When an O atom (bonded to 1 In, 1 Ga and 2 Zn; 3.25 Å from the defect) at interstitial H (charge -1; as H on metal; nearest metals In at 1.9 Å, In at 1.9 Å, Zn at 2.9 Å, Ga at 3.1 Å and Zn at 3.7 Å) in a-InGaZnO₄ obtained at a quenching rate of 270 K ps⁻¹ is calculated with r2SCAN meta-GGA (remark: not checked against measurements; a learned potential made the glass; usually not the lowest form at this charge; without the cell's charged background, about 0.2 eV higher per unit of positive charge; with the core hole its sign may differ), the initial-state O 1s core-level binding energy shift relative to the O average in the defect-free film is 0.11 eV and the initial-state O 1s core-level shift (CLS) from the same atom's binding energy in the pristine structure is 0.20 eV.
When an O atom (neighbours Ga at 1.86 Å (which has 4 O), Ga at 1.91 Å (4 O), Zn at 1.98 Å (4 O), Ga at 2.29 Å (6 O); 3.93 Å from the defect) at interstitial H (charge -1; as H on metal; nearest metals In at 1.7 Å, Zn at 1.9 Å, Ga at 2.3 Å, Ga at 2.9 Å and In at 3.3 Å) in amorphous In-Ga-Zn-O (In:Ga:Zn = 1:3:2) is calculated with r2SCAN meta-GGA (remark: not checked against measurements; a learned potential made the glass; usually not the lowest form at this charge; without the cell's charged background, about 0.2 eV higher per unit of positive charge; with the core hole its sign may differ), the initial-state O 1s core-level binding energy shift relative to the O average in the defect-free film is -0.05 eV and the initial-state O 1s core-level shift (CLS) from the same atom's binding energy in the pristine structure is -0.83 eV.
We ran r2SCAN meta-GGA on an O atom (bonded to 2 In and 2 Ga; 3.35 Å from the defect) at interstitial H (charge -1; as a hydroxyl; nearest metals Ga at 2.3 Å, In at 2.5 Å, In at 2.7 Å, In at 2.7 Å and In at 2.9 Å) in amorphous In-Ga oxide (In:Ga = 1:1) (remark: not checked against measurements; a learned potential made the glass; metals trap two of the electrons, and in HSE06 such forms are almost never as stable as charge +1; without the cell's charged background, about 0.2 eV higher per unit of positive charge; with the core hole its sign may differ) and found that its initial-state O 1s core-level binding energy shift relative to the O average in the defect-free film is 0.08 eV and its initial-state O 1s core-level shift (CLS) from the same atom's binding energy in the pristine structure is -0.28 eV.
We ran r2SCAN meta-GGA on an O atom (neighbours Zn at 1.90 Å (which has 4 O), Zn at 1.95 Å (4 O), Zn at 2.13 Å (4 O), In at 2.15 Å (6 O); 2.44 Å from the defect) at interstitial H (charge -1; as H on metal; nearest metals Zn at 1.7 Å, Zn at 1.7 Å, Zn at 2.6 Å, Zn at 2.6 Å and Zn at 2.7 Å) in amorphous indium-zinc oxide (1:3 In:Zn) (remark: not checked against measurements; a learned potential made the glass; usually not the lowest form at this charge; without the cell's charged background, about 0.2 eV higher per unit of positive charge; with the core hole its sign may differ) and found that its initial-state O 1s core-level binding energy shift relative to the O average in the defect-free film is -0.45 eV and its initial-state O 1s core-level shift (CLS) from the same atom's binding energy in the pristine structure is -0.85 eV.
When an O atom (bonded to 4 In; 3.84 Å from the defect) at an O vacancy (charge +2; the missing O was bonded to 3 In; nearest metals In at 2.1 Å, In at 2.5 Å, In at 3.3 Å, In at 3.4 Å and In at 3.5 Å) in In₂O₃ with an amorphous structure is calculated with r2SCAN meta-GGA (remark: not checked against measurements; a learned potential made the glass; includes a lasting rearrangement of the glass; without the cell's charged background, about 0.2 eV higher per unit of positive charge; with the core hole its sign may differ), the initial-state O 1s core-level binding energy shift relative to the O average in the defect-free film is 0.22 eV and the initial-state O 1s core-level shift (CLS) from the same atom's binding energy in the pristine structure is 0.27 eV.
We ran r2SCAN meta-GGA on an O atom (neighbours In at 2.06 Å (which has 5 O), In at 2.10 Å (5 O), In at 2.13 Å (6 O); 2.87 Å from the defect) at an O vacancy holding one H (charge -1; as H on metal; the missing O was bonded to 3 In and 1 Ga; nearest metals In at 1.8 Å, In at 2.4 Å, Ga at 2.6 Å, In at 3.5 Å and In at 3.6 Å) in amorphous In-Ga-Zn-O (In:Ga:Zn = 2:1:1) (remark: not checked against measurements; a learned potential made the glass; it may ionize in a larger cell; metals trap two of the electrons, and in HSE06 such forms are almost never as stable as charge +1; includes a lasting rearrangement of the glass; without the cell's charged background, about 0.2 eV higher per unit of positive charge; with the core hole its sign may differ) and found that its initial-state O 1s core-level binding energy shift relative to the O average in the defect-free film is -0.31 eV and its initial-state O 1s core-level shift (CLS) from the same atom's binding energy in the pristine structure is -0.68 eV.
We ran r2SCAN meta-GGA on an O atom (bonded to 3 In and 1 Ga; 3.27 Å from the defect) at interstitial H (charge -1; as H on metal; nearest metals In at 1.8 Å, In at 2.2 Å, Ga at 2.3 Å, In at 2.6 Å and Ga at 3.5 Å) in amorphous In-Ga oxide (In:Ga = 2:1) (remark: not checked against measurements; a learned potential made the glass; usually not the lowest form at this charge; without the cell's charged background, about 0.2 eV higher per unit of positive charge; with the core hole its sign may differ) and found that its initial-state O 1s core-level binding energy shift relative to the O average in the defect-free film is 0.55 eV and its initial-state O 1s core-level shift (CLS) from the same atom's binding energy in the pristine structure is -0.08 eV.
We ran PBEsol on HSE06 geometries on the model's only O atom bonded to three Hf and one Si in the amorphous HfO2 in a stack of HfO2/SiO2 on Si(001) (model 2) (remark: atoms' shifts narrowly missed their lab check; one small model of the interface; includes this model's interface dipole) and found that its initial-state O 1s binding-energy shift (relative to the mean line inside the amorphous SiO2 on the channel's upper face) is 0.09 eV.
We ran r2SCAN meta-GGA on an O atom (bonded to 3 Ga; 2.49 Å from the defect) at an O vacancy holding one H (charge +1; as H on metal; the missing O was bonded to 4 Ga; nearest metals Ga at 1.8 Å, Ga at 2.0 Å, Ga at 2.2 Å, Ga at 2.2 Å and Ga at 3.3 Å) in amorphous indium-gallium oxide (1:2 In:Ga) (remark: not checked against measurements; a learned potential made the glass; without the cell's charged background, about 0.2 eV higher per unit of positive charge; with the core hole its sign may differ) and found that its initial-state O 1s core-level binding energy shift relative to the O average in the defect-free film is -0.15 eV and its initial-state O 1s core-level shift (CLS) from the same atom's binding energy in the pristine structure is 0.49 eV.
When an O atom (bonded to 2 In and 1 Zn; 3.02 Å from the defect) at an O vacancy holding two H (charge 0; as two H on metals; the missing O was bonded to 3 In; nearest metals In at 1.7 Å, In at 2.3 Å, In at 2.3 Å, In at 3.1 Å and In at 3.6 Å) in amorphous In-Ga-Zn-O (In:Ga:Zn = 10:1:1) is calculated with r2SCAN meta-GGA (remark: not checked against measurements; a learned potential made the glass; with the core hole its sign may differ), the initial-state O 1s core-level binding energy shift relative to the O average in the defect-free film is -0.57 eV and the initial-state O 1s core-level shift (CLS) from the same atom's binding energy in the pristine structure is -0.07 eV.
When an O atom (bonded to 1 In and 3 Zn; 3.98 Å from the defect) at interstitial H (charge -1; as H on metal; nearest metals Zn at 1.6 Å, In at 2.1 Å, Zn at 2.5 Å, Ga at 2.5 Å and Zn at 3.2 Å) in amorphous In-Ga-Zn-O (In:Ga:Zn = 2:1:2) is calculated with r2SCAN meta-GGA (remark: not checked against measurements; a learned potential made the glass; usually not the lowest form at this charge; includes a lasting rearrangement of the glass; without the cell's charged background, about 0.2 eV higher per unit of positive charge; with the core hole its sign may differ), the initial-state O 1s core-level binding energy shift relative to the O average in the defect-free film is 0.09 eV and the initial-state O 1s core-level shift (CLS) from the same atom's binding energy in the pristine structure is -0.06 eV.
We ran r2SCAN meta-GGA on an O atom (bonded to 1 In and 3 Zn; 3.64 Å from the defect) at interstitial H (charge +1; as a hydroxyl; nearest metals Zn at 2.3 Å, Zn at 2.4 Å, Zn at 2.4 Å, Zn at 2.5 Å and Zn at 2.9 Å) in amorphous indium-zinc oxide (1:5 In:Zn) (remark: not checked against measurements; a learned potential made the glass; includes a lasting rearrangement of the glass; without the cell's charged background, about 0.2 eV higher per unit of positive charge; with the core hole its sign may differ) and found that its initial-state O 1s core-level binding energy shift relative to the O average in the defect-free film is -0.13 eV and its initial-state O 1s core-level shift (CLS) from the same atom's binding energy in the pristine structure is 0.03 eV.
When an O atom (bonded to 3 In and 1 Zn; 2.56 Å from the defect) at an O vacancy (charge 0; the missing O was bonded to 4 In; nearest metals In at 1.7 Å, In at 2.2 Å, In at 2.3 Å, In at 2.6 Å and Zn at 3.1 Å) in amorphous indium-zinc oxide (1:1 In:Zn) is calculated with r2SCAN meta-GGA (remark: not checked against measurements; a learned potential made the glass; includes a lasting rearrangement of the glass; with the core hole its sign may differ), the initial-state O 1s core-level binding energy shift relative to the O average in the defect-free film is 0.30 eV and the initial-state O 1s core-level shift (CLS) from the same atom's binding energy in the pristine structure is 0.19 eV.
We ran r2SCAN meta-GGA on an O atom (bonded to 1 In and 2 Ga; 3.99 Å from the defect) at an O vacancy (charge +2; the missing O was bonded to 3 Ga; nearest metals Ga at 2.1 Å, Ga at 2.6 Å, Ga at 2.7 Å, Ga at 3.1 Å and Ga at 3.4 Å) in amorphous In-Ga oxide (In:Ga = 1:5) (remark: not checked against measurements; a learned potential made the glass; includes a lasting rearrangement of the glass; without the cell's charged background, about 0.2 eV higher per unit of positive charge; with the core hole its sign may differ) and found that its initial-state O 1s core-level binding energy shift relative to the O average in the defect-free film is 0.58 eV and its initial-state O 1s core-level shift (CLS) from the same atom's binding energy in the pristine structure is 0.23 eV.
When an O atom (bonded to 3 Ga; 2.79 Å from the defect) (the higher in shift of 2 such) at interstitial H (charge -1; as H on metal; nearest metals Ga at 1.5 Å, Ga at 2.3 Å, Ga at 3.0 Å, Ga at 3.4 Å and Ga at 3.5 Å) in Ga₂O₃ with an amorphous structure is calculated with r2SCAN meta-GGA (remark: not checked against measurements; a learned potential made the glass; usually not the lowest form at this charge; includes a lasting rearrangement of the glass; without the cell's charged background, about 0.2 eV higher per unit of positive charge; with the core hole its sign may differ), the initial-state O 1s core-level binding energy shift relative to the O average in the defect-free film is 0.29 eV and the initial-state O 1s core-level shift (CLS) from the same atom's binding energy in the pristine structure is -0.07 eV.
We ran r2SCAN meta-GGA on an O atom (bonded to 3 In and 1 Zn; 3.62 Å from the defect) at interstitial H (charge -1; as H on metal; nearest metals In at 1.8 Å, In at 2.1 Å, Zn at 2.3 Å, In at 3.2 Å and In at 3.3 Å) in amorphous In-Ga-Zn oxide (In:Ga:Zn = 5:1:3) (remark: not checked against measurements; a learned potential made the glass; usually not the lowest form at this charge; includes a lasting rearrangement of the glass; without the cell's charged background, about 0.2 eV higher per unit of positive charge; with the core hole its sign may differ) and found that its initial-state O 1s core-level binding energy shift relative to the O average in the defect-free film is 0.04 eV and its initial-state O 1s core-level shift (CLS) from the same atom's binding energy in the pristine structure is -0.04 eV.
When an O atom (bonded to 3 Ga; 3.56 Å from the defect) at interstitial H (charge -1; as a hydroxyl; nearest metals Ga at 2.4 Å, Ga at 2.4 Å, Ga at 2.5 Å, Ga at 2.5 Å and Ga at 2.6 Å) in amorphous gallium-zinc oxide (2:1 Ga:Zn) is calculated with r2SCAN meta-GGA (remark: not checked against measurements; a learned potential made the glass; metals trap two of the electrons, and in HSE06 such forms are almost never as stable as charge +1; without the cell's charged background, about 0.2 eV higher per unit of positive charge; with the core hole its sign may differ), the initial-state O 1s core-level binding energy shift relative to the O average in the defect-free film is -0.22 eV and the initial-state O 1s core-level shift (CLS) from the same atom's binding energy in the pristine structure is -0.13 eV.
When an O atom (bonded to 1 Ga and 3 Zn; 2.88 Å from the defect) at an O vacancy holding one H (charge +1; as H on metal; the missing O was bonded to 1 Ga and 3 Zn; nearest metals Zn at 1.8 Å, Zn at 1.9 Å, Zn at 2.3 Å, Ga at 2.8 Å and Zn at 3.3 Å) in amorphous In-Ga-Zn oxide (In:Ga:Zn = 1:3:6) is calculated with r2SCAN meta-GGA (remark: not checked against measurements; a learned potential made the glass; without the cell's charged background, about 0.2 eV higher per unit of positive charge; with the core hole its sign may differ), the initial-state O 1s core-level binding energy shift relative to the O average in the defect-free film is 0.03 eV and the initial-state O 1s core-level shift (CLS) from the same atom's binding energy in the pristine structure is 0.04 eV.
When an O atom (bonded to 3 Ga; 2.17 Å from the defect) at an O vacancy holding one H (charge -1; as H on metal; the missing O was bonded to 3 Ga; nearest metals Ga at 1.5 Å, Ga at 1.7 Å, Ga at 2.1 Å, Ga at 3.2 Å and Ga at 3.4 Å) in amorphous gallium-zinc oxide (5:1 Ga:Zn) is calculated with r2SCAN meta-GGA (remark: not checked against measurements; a learned potential made the glass; metals trap two of the electrons, and in HSE06 such forms are almost never as stable as charge +1; without the cell's charged background, about 0.2 eV higher per unit of positive charge; with the core hole its sign may differ), the initial-state O 1s core-level binding energy shift relative to the O average in the defect-free film is -0.43 eV and the initial-state O 1s core-level shift (CLS) from the same atom's binding energy in the pristine structure is -0.47 eV.
We ran r2SCAN meta-GGA on an O atom (bonded to 4 In; 3.06 Å from the defect) at an O vacancy holding two H (charge +2; as one H on metal and a hydroxyl; the missing O was bonded to 3 In; nearest metals In at 2.1 Å, In at 2.5 Å, Zn at 2.8 Å, In at 2.9 Å and Zn at 3.4 Å) in amorphous In-Ga-Zn oxide (In:Ga:Zn = 4:2:3) (remark: not checked against measurements; a learned potential made the glass; without the cell's charged background, about 0.2 eV higher per unit of positive charge; with the core hole its sign may differ) and found that its initial-state O 1s core-level binding energy shift relative to the O average in the defect-free film is -0.10 eV and its initial-state O 1s core-level shift (CLS) from the same atom's binding energy in the pristine structure is -0.03 eV.
We ran r2SCAN meta-GGA on an O atom (neighbours Ga at 1.88 Å (which has 4 O), Zn at 1.94 Å (4 O), In at 2.13 Å (5 O), In at 2.39 Å (6 O)) in amorphous In-Ga-Zn-O (In:Ga:Zn = 3:1:2) (melt-quench model no. 5, without defects) (remark: not checked against measurements; a learned potential made the glass) and found that its initial-state O 1s core-level binding energy shift relative to the O average in the defect-free film is 0.09 eV.
We ran r2SCAN meta-GGA on an O atom (bonded to 2 In and 1 Zn; 3.13 Å from the defect) at interstitial H (charge -1; as H on metal; nearest metals Zn at 1.6 Å, Zn at 1.7 Å, In at 2.7 Å, In at 3.4 Å and Ga at 3.6 Å) in amorphous In-Ga-Zn-O (In:Ga:Zn = 5:1:6) (remark: not checked against measurements; a learned potential made the glass; usually not the lowest form at this charge; includes a lasting rearrangement of the glass; without the cell's charged background, about 0.2 eV higher per unit of positive charge; with the core hole its sign may differ) and found that its initial-state O 1s core-level binding energy shift relative to the O average in the defect-free film is -0.51 eV and its initial-state O 1s core-level shift (CLS) from the same atom's binding energy in the pristine structure is -0.20 eV.
When an O atom (bonded to 3 In; to 3 In and 1 Ga without the defect; 3.63 Å from the defect) at an O vacancy (charge +2; the missing O was bonded to 2 In and 1 Ga; nearest metals In at 2.2 Å, Ga at 2.3 Å, In at 2.6 Å, In at 3.0 Å and Ga at 3.4 Å) in amorphous In-Ga-Zn-O (In:Ga:Zn = 3:2:1) is calculated with r2SCAN meta-GGA (remark: not checked against measurements; a learned potential made the glass; without the cell's charged background, about 0.2 eV higher per unit of positive charge; with the core hole its sign may differ), the initial-state O 1s core-level binding energy shift relative to the O average in the defect-free film is -0.52 eV and the initial-state O 1s core-level shift (CLS) from the same atom's binding energy in the pristine structure is -0.21 eV.